DFT results

formula & system & method & remark & result \\
\hline
gas-phase oxidative addition Rh(MeCp) + CH3CH2I → Rh(C2H5)(MeCp)I & - & ωB97X-D3(BJ) & - & ΔS of reaction at 1 bar and 298 K -201.8 J/(mol K); zero-point vibrational energy contribution to the heat of reaction 5.5 kJ/mol \\
gas-phase abstraction Cu(P(CH3)3)(acac) + NH2 → Cu(P(CH2)(CH3)2)(acac) + NH3 & acac: acetylacetonate & ωB97X-D3(BJ) & - & ΔS of reaction at 1 bar and 298 K -5.4 J/(mol K); zero-point vibrational energy contribution to the heat of reaction 6.4 kJ/mol \\
reaction of InHCl₂ with H₂ to form InH₂Cl and HCl in the gas phase & - & ωB97X-D3(BJ) & - & ΔS of reaction at 1 bar and 298 K 20.3 J/(mol K); zero-point vibrational energy contribution to the heat of reaction 3.9 kJ/mol \\
homogeneous gas reaction in which IrCl(CO)₃ and Al(C₂H₅)₃ swap ligands to yield Ir(C₂H₅)(CO)₃ and Al(C₂H₅)₂Cl & - & ωB97X-D3(BJ) & - & ΔS of reaction at 1 bar and 298 K 11.5 J/(mol K); zero-point vibrational energy contribution to the heat of reaction 3.8 kJ/mol \\
homogeneous gas reaction in which Pt(CH₃)F₅ and Al(CH₃)₃ swap ligands to yield Pt(CH₃)₂F₄ and Al(CH₃)₂F & - & ωB97X-D3(BJ) & a species has a lower, rearranged form; a species is a high-lying triplet, not what would really form & ΔS of reaction at 1 bar and 298 K -14.0 J/(mol K); zero-point vibrational energy contribution to the heat of reaction 7.9 kJ/mol \\
the gas-phase oxidative addition Mo(C6H6)(CO)2 + H2O → MoH(C6H6)(OH)(CO)2 & - & ωB97X-D3(BJ) & the path may end in a higher isomer of the product & ΔS of reaction at 1 bar and 298 K -144.1 J/(mol K); zero-point vibrational energy contribution to the heat of reaction 1.1 kJ/mol \\
gas-phase protolysis Ti(CH3)2Cp2 + CH3OH → Ti(CH3O)(CH3)Cp2 + CH4 & - & ωB97X-D3(BJ) & - & ΔS of reaction at 1 bar and 298 K -21.7 J/(mol K); zero-point vibrational energy contribution to the heat of reaction -0.4 kJ/mol \\
reaction of WO₂Cl₂ with PH₃ to form WO₂(PH₂)Cl and HCl in the gas phase & - & ωB97X-D3(BJ) & - & ΔS of reaction at 1 bar and 298 K 2.5 J/(mol K); zero-point vibrational energy contribution to the heat of reaction -3.8 kJ/mol \\
gas-phase protolysis TaH3Cp2 + HCl → TaH2Cp2Cl + H2 & - & ωB97X-D3(BJ) & - & ΔS of reaction at 1 bar and 298 K -20.1 J/(mol K); zero-point vibrational energy contribution to the heat of reaction -5.8 kJ/mol \\
the gas-phase reaction Hf(CH3O)3Cp + SiH3NHSiH3 → Hf(N(SiH3)2)(CH3O)2Cp + CH3OH & second reactant: a molecular model of an imide bridge; surface modeled: silicon nitride & ωB97X-D3(BJ) & - & ΔS of reaction at 1 bar and 298 K -24.5 J/(mol K) \\
the gas-phase abstraction Rh(C2H4)2(acac) + Br → Rh(CH3C(O)CHC(CH2)O)(C2H4)2 + HBr & acac: acetylacetonate & ωB97X-D3(BJ) & - & ΔS of reaction at 1 bar and 298 K 25.9 J/(mol K); zero-point vibrational energy contribution to the heat of reaction -18.7 kJ/mol \\
gas-phase ligand exchange Ni(tmeda)Cl2 + SiH3N(CH3)2 → Ni(N(CH3)2)(tmeda)Cl + SiH3Cl & tmeda: tetramethylethylenediamine & ωB97X-D3(BJ) & - & ΔS of reaction at 1 bar and 298 K -14.2 J/(mol K); zero-point vibrational energy contribution to the heat of reaction -4.5 kJ/mol \\